Simulation summary

| formula | case | functional | remark | E(2 OH) − E(intact molecule) [eV] |
|---|---|---|---|---|
| one incorporated water molecule, molecular or as an OH pair, in amorphous Ga-Zn-O with atomic ratio Ga:Zn = 1:1 | at a site beside a void where it rests at charge 0 as two hydroxyls, with O bonded to Ga at 1.92 Å, Zn at 2.12 Å, and O bonded to Zn at 2.07 Å, Zn at 2.13 Å, Zn at 2.20 Å | DFT (r2SCAN) | a learned potential made the glass; not checked against measurements, and a related check on crystals missed; one site in one model; includes a lasting rearrangement of the glass | -0.71 |
| one incorporated water molecule, molecular or as an OH pair, in amorphous In-Zn-O with atomic ratio In:Zn = 1:3 | mean over sites beside voids | DD-PBE0 | a learned potential made the glass; not checked against measurements, and a related check on crystals missed; the sites that gave a value needn't be typical | -0.51 |